Relaxed structures from a DFT study of the Ga vacancy at the Ga core of the Lomer edge dislocation in GaP (F-43m)

They can include metastable forms and reference structures, such as a clean host or a free molecule. Learned potentials proposed many of the starting structures, and made any amorphous part.

The defect in the dipole's cell (Ga279P280, charge -3), relaxed in r2SCAN:
559
Lattice="19.1433 -19.3605 -1.9294 19.1434 19.3605 1.9258 0 0 15.4207" pbc="T T T"
Ga 19.163 -17.299 -0.004
P 21.183 -15.915 -0.003
P 17.382 -15.843 -0.006
Ga 19.667 -11.753 -0.008
Ga 23.496 -11.805 -0.002
Ga 15.914 -11.686 -0.008
Ga 12.143 -11.531 -0.009
P 25.488 -10.465 0.001
P 21.602 -10.375 -0.005
P 10.203 -10.272 -0.009
P 14.078 -10.28 -0.008
P 17.815 -10.329 -0.015
Ga 8.314 -6.405 -0.022
Ga 12.136 -6.429 -0.01
Ga 15.865 -6.293 -0.026
Ga 19.608 -6.212 -0.004
Ga 23.47 -6.201 -0.002
Ga 27.391 -6.155 0.001
Ga 31.301 -6.155 0.002
P 10.237 -5.149 -0.016
P 6.478 -5.011 -0.012
P 13.938 -4.996 -0.036
P 17.66 -4.837 -0.005
P 21.481 -4.82 -0.004
P 25.375 -4.781 -0.002
P 33.326 -4.78 -0.002
P 29.348 -4.714 0.001
Ga 8.987 -1.164 0.025
Ga 5.315 -0.78 0.006
Ga 15.107 -0.779 0.009
Ga 1.456 -0.708 0.001
Ga 18.965 -0.708 0
Ga 22.852 -0.672 -0.001
Ga 35.844 -0.667 -0.005
Ga 26.76 -0.619 -0.004
Ga 31.914 -0.61 -0.003
Ga 11.397 -1.107 0.057
P 18.779 -18.643 1.924
Ga 17.607 -14.499 1.922
Ga 21.396 -14.547 1.925
P 23.406 -13.201 1.928
P 19.555 -13.115 1.922
P 15.838 -13.008 1.918
Ga 10.209 -8.978 1.914
Ga 14.076 -8.983 1.915
Ga 17.826 -8.989 1.913
Ga 21.614 -8.987 1.925
Ga 25.487 -9.031 1.929
Ga 29.35 -9.035 1.932
P 8.284 -7.698 1.907
P 12.147 -7.717 1.913
P 15.94 -7.618 1.903
P 19.695 -7.587 1.923
P 23.542 -7.61 1.926
P 27.412 -7.589 1.929
Ga 10.217 -3.878 1.919
Ga 6.573 -3.712 1.925
Ga 13.857 -3.709 1.911
Ga 17.492 -3.478 1.925
Ga 21.317 -3.441 1.925
Ga 25.258 -3.373 1.926
Ga 33.439 -3.373 1.926
Ga 29.341 -3.26 1.929
P 8.456 -2.431 1.932
P 11.973 -2.427 1.915
P 4.916 -2.125 1.929
P 15.512 -2.125 1.93
P 19.308 -2.062 1.926
P 23.18 -2.038 1.927
P 35.531 -2.034 1.923
P 27.186 -1.949 1.924
P 31.51 -1.944 1.925
Ga 7.862 1.848 1.938
Ga 3.884 2.022 1.931
Ga 16.528 2.028 1.935
Ga 20.385 2.068 1.929
Ga 24.125 2.136 1.923
Ga 34.556 2.127 1.921
Ga 27.684 2.534 1.923
Ga 30.995 2.535 1.919
P 10.207 2.994 1.943
P 5.993 3.337 1.934
P 14.425 3.345 1.947
P 18.373 3.449 1.933
P 22.166 3.527 1.926
P 25.748 3.759 1.921
P 32.938 3.753 1.919
P 29.341 4.088 1.92
Ga 8.268 7.424 1.936
Ga 12.144 7.422 1.938
Ga 16.056 7.549 1.935
Ga 19.885 7.606 1.926
Ga 23.651 7.693 1.917
Ga 27.408 7.832 1.919
P 10.208 8.876 1.934
P 14.069 8.893 1.936
P 17.951 8.984 1.929
P 21.738 9.034 1.921
P 25.491 9.108 1.908
Ga 19.956 13.147 1.927
Ga 23.696 13.06 1.918
Ga 16.087 13.159 1.93
P 18.082 14.539 1.927
P 21.906 14.525 1.924
Ga 12.556 1.865 1.961
Ga 19.669 -11.753 3.85
Ga 15.916 -11.686 3.844
Ga 12.143 -11.531 3.843
P 10.202 -10.273 3.837
P 14.079 -10.282 3.837
P 17.818 -10.33 3.844
Ga 8.302 -6.421 3.844
Ga 12.13 -6.431 3.839
Ga 15.883 -6.314 3.839
P 10.218 -5.169 3.834
P 13.96 -5.03 3.829
Ga 11.418 -1.167 3.819
P 34.052 0.816 3.85
P 30.457 1.264 3.848
Ga 25.646 5.071 3.849
Ga 33.04 5.069 3.846
Ga 29.342 5.331 3.846
P 23.716 6.372 3.849
P 31.276 6.549 3.844
P 27.411 6.552 3.845
Ga 25.497 10.392 3.841
P 23.619 11.743 3.847
Ga 19.166 -17.3 3.853
P 21.187 -15.916 3.853
P 17.385 -15.843 3.851
Ga 23.496 -11.804 3.857
P 25.49 -10.466 3.857
P 21.603 -10.375 3.855
Ga 19.613 -6.215 3.852
Ga 23.473 -6.202 3.854
Ga 27.392 -6.156 3.857
Ga 31.301 -6.155 3.858
P 6.468 -5.022 3.851
P 17.666 -4.842 3.851
P 21.485 -4.821 3.853
P 25.377 -4.782 3.855
P 33.325 -4.78 3.855
P 29.348 -4.715 3.857
Ga 8.998 -1.179 3.852
Ga 5.317 -0.784 3.857
Ga 15.116 -0.785 3.859
Ga 1.455 -0.709 3.856
Ga 18.97 -0.71 3.855
Ga 22.855 -0.672 3.854
Ga 35.843 -0.667 3.851
Ga 26.761 -0.619 3.851
Ga 31.912 -0.609 3.853
P 7.428 0.519 3.86
P 12.999 0.52 3.874
P 3.519 0.674 3.857
P 16.903 0.68 3.859
P 20.782 0.726 3.856
P 24.637 0.827 3.852
P 28.22 1.261 3.851
Ga 10.207 4.47 3.863
Ga 6.155 4.724 3.861
Ga 14.255 4.725 3.876
Ga 18.156 4.808 3.865
Ga 21.946 4.872 3.854
P 8.248 5.973 3.863
P 12.164 5.974 3.867
P 16.148 6.158 3.871
P 19.993 6.25 3.859
Ga 14.068 10.327 3.863
Ga 17.941 10.371 3.86
Ga 21.733 10.371 3.851
P 12.146 11.772 3.86
P 16.014 11.753 3.859
P 19.863 11.774 3.855
Ga 18.248 15.917 3.855
Ga 22.08 15.882 3.854
P 20.263 17.299 3.854
P 12.146 -7.747 5.743
P 11.993 -2.464 5.723
P 18.791 -18.646 5.781
Ga 17.605 -14.495 5.778
Ga 21.398 -14.548 5.781
P 23.409 -13.205 5.784
P 19.557 -13.116 5.778
P 15.836 -13.002 5.775
Ga 10.204 -8.991 5.765
Ga 14.08 -8.995 5.764
Ga 17.825 -8.991 5.775
Ga 21.609 -8.982 5.783
Ga 25.485 -9.03 5.785
Ga 29.348 -9.033 5.787
P 8.294 -7.693 5.782
P 15.94 -7.626 5.771
P 19.688 -7.582 5.784
P 23.538 -7.608 5.784
P 27.41 -7.588 5.785
Ga 10.224 -3.912 5.772
Ga 6.585 -3.715 5.781
Ga 13.888 -3.746 5.772
Ga 17.49 -3.483 5.78
Ga 21.311 -3.44 5.781
Ga 25.253 -3.372 5.782
Ga 33.442 -3.371 5.782
Ga 29.34 -3.26 5.785
P 8.476 -2.441 5.774
P 4.93 -2.124 5.785
P 15.514 -2.131 5.781
P 19.302 -2.062 5.783
P 23.174 -2.037 5.784
P 35.537 -2.034 5.78
P 27.182 -1.947 5.78
P 31.513 -1.943 5.781
Ga 7.87 1.842 5.782
Ga 12.539 1.848 5.788
Ga 3.889 2.02 5.784
Ga 16.518 2.008 5.795
Ga 20.379 2.064 5.786
Ga 24.123 2.135 5.779
Ga 34.557 2.127 5.777
Ga 27.684 2.536 5.778
Ga 30.995 2.537 5.775
P 10.208 2.992 5.792
P 5.999 3.333 5.788
P 14.411 3.325 5.809
P 18.361 3.438 5.794
P 22.161 3.525 5.783
P 25.746 3.759 5.778
P 32.938 3.753 5.775
P 29.34 4.089 5.775
Ga 8.27 7.422 5.789
Ga 12.143 7.421 5.793
Ga 16.052 7.547 5.801
Ga 19.885 7.612 5.787
Ga 23.649 7.693 5.779
Ga 27.406 7.832 5.771
P 10.208 8.875 5.791
P 14.067 8.892 5.793
P 17.947 8.983 5.793
P 21.739 9.038 5.785
P 25.488 9.106 5.776
Ga 19.953 13.147 5.783
Ga 23.688 13.054 5.78
Ga 16.085 13.159 5.786
P 18.078 14.539 5.784
P 21.901 14.523 5.782
Ga 11.339 -1.004 7.382
Ga 12.134 -6.453 7.649
Ga 19.171 -17.298 7.707
P 21.192 -15.917 7.708
P 17.387 -15.843 7.706
Ga 19.668 -11.753 7.707
Ga 23.496 -11.804 7.71
Ga 15.911 -11.681 7.703
Ga 12.144 -11.529 7.701
P 25.489 -10.467 7.711
P 21.602 -10.375 7.709
P 10.208 -10.267 7.701
P 14.075 -10.274 7.7
P 17.817 -10.331 7.704
Ga 8.347 -6.394 7.712
Ga 15.857 -6.307 7.701
Ga 19.591 -6.205 7.714
Ga 23.46 -6.198 7.712
Ga 27.387 -6.154 7.713
Ga 31.302 -6.154 7.714
P 10.264 -5.141 7.717
P 6.516 -4.999 7.725
P 13.936 -5.028 7.701
P 17.632 -4.833 7.714
P 21.464 -4.816 7.711
P 25.366 -4.78 7.711
P 33.33 -4.778 7.711
P 29.346 -4.716 7.712
Ga 8.966 -1.203 7.707
Ga 5.339 -0.778 7.71
Ga 15.096 -0.824 7.726
Ga 1.472 -0.707 7.711
Ga 18.941 -0.711 7.712
Ga 22.838 -0.671 7.71
Ga 35.853 -0.666 7.707
Ga 26.753 -0.616 7.707
Ga 31.919 -0.608 7.709
P 7.442 0.527 7.721
P 3.535 0.672 7.715
P 16.872 0.659 7.726
P 20.761 0.718 7.715
P 24.626 0.823 7.708
P 34.059 0.815 7.705
P 28.219 1.26 7.706
P 30.457 1.263 7.703
Ga 10.207 4.473 7.714
Ga 6.159 4.719 7.716
Ga 14.233 4.696 7.745
Ga 18.148 4.807 7.719
Ga 21.941 4.871 7.709
Ga 25.648 5.075 7.705
Ga 33.04 5.071 7.701
Ga 29.343 5.333 7.702
P 8.248 5.971 7.718
P 12.16 5.972 7.724
P 16.13 6.14 7.731
P 19.987 6.247 7.714
P 23.714 6.369 7.707
P 27.414 6.557 7.702
P 31.276 6.553 7.699
Ga 14.067 10.329 7.719
Ga 17.946 10.378 7.717
Ga 21.742 10.38 7.715
Ga 25.506 10.399 7.708
P 12.146 11.774 7.716
P 16.017 11.755 7.716
P 19.87 11.78 7.715
P 23.631 11.752 7.717
Ga 18.255 15.919 7.71
Ga 22.092 15.885 7.709
P 20.272 17.3 7.71
P 13.007 0.501 7.756
P 18.804 -18.647 9.633
Ga 17.605 -14.495 9.633
Ga 21.398 -14.547 9.635
P 23.408 -13.203 9.637
P 19.557 -13.117 9.634
P 15.836 -13.003 9.63
Ga 10.224 -8.975 9.627
Ga 14.064 -8.979 9.627
Ga 17.819 -8.988 9.633
Ga 21.608 -8.984 9.636
Ga 25.484 -9.03 9.639
Ga 29.348 -9.033 9.642
P 8.3 -7.694 9.63
P 12.147 -7.701 9.622
P 15.934 -7.621 9.629
P 19.686 -7.584 9.635
P 23.536 -7.609 9.637
P 27.409 -7.588 9.639
Ga 10.787 -3.771 9.578
Ga 6.804 -3.677 9.639
Ga 13.316 -3.689 9.568
Ga 17.29 -3.477 9.635
Ga 21.234 -3.436 9.636
Ga 25.223 -3.371 9.637
Ga 33.455 -3.37 9.637
Ga 29.335 -3.26 9.639
P 15.164 -2.199 9.639
P 5.077 -2.133 9.64
P 19.161 -2.078 9.636
P 23.117 -2.04 9.638
P 35.563 -2.035 9.634
P 27.159 -1.948 9.635
P 31.522 -1.943 9.636
Ga 7.887 1.853 9.644
Ga 3.898 2.023 9.64
Ga 16.502 2.013 9.647
Ga 20.37 2.066 9.638
Ga 24.119 2.137 9.634
Ga 34.559 2.129 9.632
Ga 27.683 2.536 9.633
Ga 30.994 2.536 9.629
P 10.193 3 9.65
P 6.006 3.33 9.646
P 18.35 3.438 9.645
P 22.155 3.523 9.636
P 25.744 3.758 9.632
P 32.939 3.753 9.629
P 29.34 4.089 9.629
Ga 8.27 7.423 9.644
Ga 12.14 7.422 9.649
Ga 16.054 7.552 9.648
Ga 19.884 7.61 9.639
Ga 23.65 7.691 9.635
Ga 27.413 7.835 9.631
P 10.206 8.877 9.645
P 14.066 8.893 9.647
P 17.949 8.985 9.642
P 21.738 9.034 9.638
P 25.49 9.102 9.634
Ga 23.723 13.075 9.648
Ga 16.093 13.163 9.643
Ga 19.971 13.154 9.642
P 18.094 14.542 9.64
P 21.929 14.532 9.642
P 8.82 -2.475 9.651
Ga 12.462 1.803 9.684
P 14.368 3.282 9.681
Ga 8.369 -6.364 11.529
Ga 15.831 -6.275 11.537
P 10.295 -5.095 11.498
P 6.516 -4.999 11.547
P 13.899 -4.98 11.499
Ga 19.17 -17.3 11.561
P 21.192 -15.919 11.559
P 17.386 -15.844 11.558
Ga 19.667 -11.754 11.561
Ga 23.495 -11.804 11.565
Ga 15.91 -11.681 11.557
Ga 12.144 -11.53 11.557
P 25.489 -10.466 11.566
P 21.601 -10.376 11.563
P 10.209 -10.266 11.554
P 14.074 -10.274 11.554
P 17.816 -10.332 11.558
Ga 12.135 -6.448 11.587
Ga 19.585 -6.204 11.556
Ga 23.458 -6.198 11.561
Ga 27.386 -6.155 11.566
Ga 31.302 -6.154 11.567
P 17.626 -4.827 11.556
P 21.46 -4.816 11.561
P 25.364 -4.78 11.564
P 33.331 -4.779 11.564
P 29.346 -4.718 11.566
P 11.527 -1.317 11.637
Ga 9.098 -1.208 11.617
Ga 5.386 -0.781 11.569
Ga 15.033 -0.815 11.562
Ga 1.49 -0.707 11.566
Ga 18.918 -0.714 11.561
Ga 22.828 -0.67 11.564
Ga 35.859 -0.666 11.561
Ga 26.75 -0.615 11.562
Ga 31.92 -0.607 11.562
P 7.539 0.515 11.576
P 3.571 0.667 11.565
P 16.831 0.654 11.561
P 20.743 0.715 11.562
P 24.618 0.823 11.56
P 34.064 0.814 11.559
P 28.218 1.26 11.56
P 30.457 1.263 11.557
Ga 10.203 4.476 11.585
Ga 6.157 4.723 11.571
Ga 14.244 4.716 11.582
Ga 18.149 4.809 11.569
Ga 21.941 4.87 11.563
Ga 25.649 5.073 11.559
Ga 33.04 5.07 11.556
Ga 29.344 5.332 11.557
P 8.247 5.974 11.574
P 12.16 5.975 11.577
P 16.138 6.152 11.572
P 19.989 6.247 11.565
P 23.714 6.367 11.561
P 27.415 6.554 11.557
P 31.277 6.552 11.555
Ga 14.068 10.329 11.573
Ga 17.947 10.378 11.568
Ga 21.74 10.375 11.564
Ga 25.511 10.398 11.561
P 23.631 11.744 11.562
P 12.146 11.773 11.57
P 16.018 11.755 11.569
P 19.872 11.779 11.566
Ga 18.292 15.922 11.566
Ga 22.18 15.892 11.565
P 20.337 17.296 11.565
P 12.846 0.435 11.657
Ga 13.828 -3.699 13.435
P 18.779 -18.644 13.488
Ga 17.604 -14.497 13.487
Ga 21.398 -14.55 13.489
P 23.408 -13.204 13.491
P 19.557 -13.119 13.487
P 15.836 -13.004 13.484
Ga 10.208 -8.986 13.486
Ga 14.077 -8.991 13.486
Ga 17.815 -8.979 13.478
Ga 21.606 -8.982 13.488
Ga 25.484 -9.03 13.493
Ga 29.348 -9.033 13.497
P 8.307 -7.674 13.459
P 12.146 -7.735 13.499
P 15.925 -7.607 13.466
P 19.684 -7.58 13.484
P 23.536 -7.608 13.49
P 27.409 -7.588 13.494
Ga 10.241 -3.895 13.467
Ga 6.596 -3.703 13.478
Ga 17.473 -3.476 13.49
Ga 21.302 -3.438 13.49
Ga 25.249 -3.372 13.491
Ga 33.444 -3.371 13.491
Ga 29.34 -3.26 13.491
P 8.498 -2.426 13.512
P 11.946 -2.338 13.525
P 4.941 -2.117 13.492
P 15.491 -2.123 13.497
P 19.288 -2.059 13.49
P 23.166 -2.036 13.491
P 35.541 -2.034 13.487
P 27.179 -1.947 13.488
P 31.515 -1.943 13.489
Ga 7.885 1.855 13.514
Ga 12.49 1.866 13.55
Ga 3.897 2.02 13.495
Ga 16.506 2.012 13.494
Ga 20.373 2.063 13.491
Ga 24.12 2.135 13.489
Ga 34.559 2.128 13.487
Ga 27.684 2.535 13.488
Ga 30.995 2.535 13.485
P 10.193 3.01 13.521
P 6.004 3.331 13.494
P 14.398 3.319 13.498
P 18.355 3.435 13.49
P 22.157 3.521 13.487
P 25.745 3.757 13.486
P 32.939 3.753 13.484
P 29.341 4.088 13.485
Ga 8.27 7.424 13.502
Ga 12.141 7.423 13.505
Ga 16.055 7.552 13.499
Ga 19.885 7.609 13.492
Ga 23.65 7.69 13.488
Ga 27.414 7.835 13.483
P 10.207 8.877 13.5
P 14.067 8.893 13.5
P 17.95 8.985 13.494
P 21.739 9.033 13.49
P 25.491 9.101 13.484
Ga 23.723 13.072 13.478
Ga 16.094 13.162 13.495
Ga 19.972 13.153 13.49
P 18.095 14.542 13.492
P 21.931 14.532 13.488
P 7.418 0.529 15.429
P 3.518 0.676 15.422
P 16.898 0.683 15.426
P 20.778 0.726 15.421
P 24.635 0.827 15.416
P 34.053 0.816 15.414
P 28.22 1.26 15.416
P 30.457 1.263 15.413
Ga 10.204 4.48 15.447
Ga 6.157 4.721 15.426
Ga 14.251 4.717 15.431
Ga 18.152 4.805 15.42
Ga 21.943 4.867 15.416
Ga 25.65 5.073 15.413
Ga 33.04 5.069 15.411
Ga 29.344 5.331 15.413
P 8.246 5.976 15.431
P 12.163 5.976 15.432
P 16.143 6.154 15.425
P 19.99 6.245 15.417
P 23.714 6.365 15.413
P 27.415 6.555 15.411
P 31.276 6.55 15.41
Ga 14.069 10.328 15.427
Ga 17.947 10.376 15.422
Ga 21.743 10.377 15.414
Ga 25.517 10.41 15.4
P 12.147 11.773 15.425
P 16.018 11.754 15.423
P 19.872 11.779 15.417
P 23.633 11.751 15.406
Ga 18.26 15.919 15.42
Ga 22.099 15.886 15.418
P 20.28 17.301 15.418
P 12.998 0.549 15.458
